{"formula": "tetragonal TiSi4C5", "sg": "#82", "xc": "DFT (r2SCAN)", "lattice constant a [Å]": 6.996, "lattice constant c [Å]": 4.445, "density [g/cm³]": 3.362, "mean distance to the nearest neighbour [Å]": 1.902}